r²SCAN gives a (01-11)-oriented surface of Lu2O2CN2 in P-3m1 a surface formation energy of 0.82 J/m^2.
r²SCAN predicts that a (001)-oriented surface of Gd2BaO4 in Pnma has a surface formation energy of 0.85 J/m^2.